DFT results

the gas-phase reaction [ZnMeCl]2 → 2 ZnMeCl
functional: r²SCAN-D4//PBE0-D3(BJ)
remark: not checked against measurements
dissociation enthalpy (T = 298 K): 67.7 kJ mol⁻¹

zinc-blende GaSb in F-43m, Y on Ga's site
functional: DD-RSH-CAM
nearest-neighbour Y–Sb distance, charge state 0: 2.93 Å
displacement of Y from the lattice site in charge state 0: 2.27 Å

amorphous Si3N4 with 4.3 NH2 and 4.3 NH per nm², O atom (in C6MoO6; bonded to C; 5.1 Å above the adsorbate-free surface's top heavy atom) of reacted Mo(CO)6 (turned into C6H2MoNO6 (with NH2 from the slab, on Si)), coverage 0.86 per nm²
functional: r²SCAN ΔSCF on r²SCAN+rVV10 geometries
remark: its lab check passed, but had no case like this; one small patch, and a learned potential made the glass; the surface is metastable, as it has a lower form; other products may be lower
O 1s binding energy (referenced to the vacuum level of the adsorbate-free surface, calibrated to one measured line): 536.79 eV

perovskite CaGeO3, stress-free, space group Pnma, pseudocubic axes a ≤ b ≤ c, single domain at 0 K and fixed strain
functional: DFT-LDA
remark: not checked against measurements
εr along a between E = −1 and +1 MV/cm: 17.9
field-induced polarization along a at 1 MV/cm: 1.49 μC cm⁻²
energy storage density at 1 MV/cm along the a axis: 0.75 J/cm³

the aqueous cleavage of the Sc-O bond of Sc(OH)2(H2O)-OSc(OH)2(H2O) (a cluster model of Sc2O3) by H2O2 (keeping its O-O bond), 3 further explicit waters, etchant at 1 mol/L, a path on which the metal first binds the new group
functional: r²SCAN-D4/SMD//B3LYP-D4
remark: this method missed its lab check; the change with temperature is unreliable; the metal has fewer neighbors than in many solids, so may react far more easily than its film; the metal may hold too few waters; ωB97M-V's barriers on metals are below measured ones; forms with a further bridge, which can be much lower, were left out
common logarithm of the transition-state theory (TST) rate per bond per second in 1 molar etchant at 80 °C: 6.8

orthorhombic HfO4Zr in Cmmm, point defect C(Zr)
functional: DD-RSH-CAM
remark: the carriers may be the host's own; a charge may not be stable
(4+/1+) defect level above the top of the valence band: 1.71 eV
(4+/1+) defect level below the bottom of the conduction band: 4.74 eV

Cs + La system (two neutral atoms in free space), lowest electronic state found, head-on collision, vs. center-of-mass energy
functional: scalar-relativistic MP2
remark: not checked against measurements; less sure, as one determinant describes the pair poorly
minimum internuclear distance at a collision energy of 1 eV: 2.669 Å

4H-CSi, (Ti(Si) + H(i)) complex, 4H polytype, charge +1, Cs symmetry, local vibrational mode: the 2nd highest of 2, in a phonon gap
functional: r²SCAN
remark: its lab check passed, but had no case like this
isotopic shift Δω in the harmonic approximation (¹³C relative to ¹²C at a site 1.08 Å from the H of the defect): -10.2 cm^-1

a shorted capacitor of wurtzite Al0.67Sc0.33N (0001) between SrO-ended SrRuO3(001) electrodes, 8 cation planes thick, ordered alloy with zigzag chains of the rarer cation, cubic perovskite SrRuO3 strained to fit the film, abrupt single-domain model, polarity named as it started, at the interface that the polarization points away from
functional: r²SCAN+rVV10
remark: not checked against measurements; the electrode is strained by up to 6.2%; the film didn't stay uniform, so its phase and any polarization are only the starting ones; an electrode reconstructed
areal number density of film Al to electrode Sr contacts: 8.4 per nm²
shortest contact distance between film Al and electrode Sr atoms: 3.02 Å
mean interfacial bond length between film Al and electrode Sr: 3.36 Å
areal number density of film Sc to electrode Sr contacts: 8.4 per nm²
shortest contact distance between film Sc and electrode Sr atoms: 3.02 Å
mean interfacial bond length between film Sc and electrode Sr: 3.43 Å

F-adsorbed diamond(100) (θ = 2.0 F/nm², clean starting surface: 2×1, symmetric dimers), reaction HF(g) → F(surface) + 1/2 H2(g), 1.01 nm² supercell
functional: HSE06//r²SCAN+rVV10
remark: r2SCAN+rVV10 missed its lab check on metals; r2SCAN+rVV10's magnetism here may be an artefact
average reaction energy from zero to this coverage: -1.02 eV

cubic Ir in Fm-3m, freestanding 1.35 nm (100) film, number of atomic layers: 7, T: 300 K, transport axis: [001]
functional: PBEsol + non-self-consistent spin-orbit coupling on rescaled r²SCAN geometries
remark: not checked against measurements
G_ball/W: 26.0 G₀/nm
ballistic conductance per unit cross-sectional area: 1.50 ×10¹⁵ S/m²
ballistic conductance per unit area relative to bulk: 0.771
conductivity relative to bulk at the same constant relaxation time: 0.574

amorphous In-Ga-Zn oxide (In:Ga:Zn = 1:3:6), O atom (bonded to 2 In and 1 Zn; 3.05 Å from the defect) at interstitial H (charge -1; as a hydroxyl; nearest metals Ga at 2.4 Å, Zn at 2.6 Å, In at 2.7 Å, In at 2.7 Å and Zn at 3.0 Å)
functional: r²SCAN
remark: such values missed their lab check; a learned potential made the glass; metals trap two of the electrons, and in HSE06 such forms are almost never as stable as charge +1; the sign means little, as η is near 1
C_Q(¹⁷O): -4.51 MHz
η (EFG): 0.96

reaction HfI4(g) → HfI3(g) + I(g)
functional: r²SCAN-D4//ωB97X-D3(BJ)
remark: not checked against measurements
ΔE_diss(0 K): 3.70 eV

gas-phase dissociative electron attachment e⁻ + P(vinyl) → P⁻ + C2H3
functional: r²SCAN-D4//ωB97X-D3(BJ)
remark: not checked against measurements
thermochemical onset at 0 K: 2.71 eV

otherwise clean Si(001)-2×1 at ε∥ = −1.5%, reaction H* + H* → H2(g) (recombinative desorption) at the two atoms of one dimer (Si-H and Si-H), 2.29 nm² supercell
functional: r²SCAN+rVV10
remark: not checked against measurements
net reaction energy to the desorbed, separated products: 2.06 eV
reaction energy to the adsorbed products, before desorption: 1.99 eV
product desorption energy: 0.07 eV

orthorhombic LaRh3Si2 in Imma, DFT-r2SCAN optimised structure, c0 < a0 < b0
functional: r²SCAN
ballistic-limit conductance per cross-sectional area, current crossing the (001) plane: 0.138 ×10¹⁵ S/m²
ballistic-limit conductance per cross-sectional area, current crossing the (100) plane: 0.227 ×10¹⁵ S/m²
ballistic-limit conductance per cross-sectional area, current crossing the (010) plane: 0.169 ×10¹⁵ S/m²
ballistic-limit conductance per cross-sectional area, current crossing the (110) plane: 0.221 ×10¹⁵ S/m²
ballistic-limit conductance per cross-sectional area, current crossing the (101) plane: 0.190 ×10¹⁵ S/m²
ballistic-limit conductance per cross-sectional area, current crossing the (011) plane: 0.150 ×10¹⁵ S/m²